First-principles data

Task: estimate the DFT (r2SCAN) result for Pt2Sn3 (space group P63/mmc).
Answer: density ρ 11.48 g/cm3, energy relative to competing phases -6 meV/atom, atomization energy per atom 4.74 eV/atom and D(E_F) 0.30 per eV per atom